[r2SCAN+rVV10] LaAlS3 (Pnma): shear modulus = 51 GPa, Young's modulus = 129 GPa
[PBEsol] triclinic Ca₁₆O₄₈SiSn₁₅ (P-1, no. 2): shear modulus = 83 GPa, Young's modulus = 212 GPa
[r2SCAN] orthorhombic Co₂FeLu₂ (Immm, no. 71): shear modulus = 36 GPa, Young's modulus = 98 GPa
[r2SCAN] chalcopyrite zinc silicon phosphide (I-42d, no. 122): shear modulus = 60 GPa, Young's modulus = 148 GPa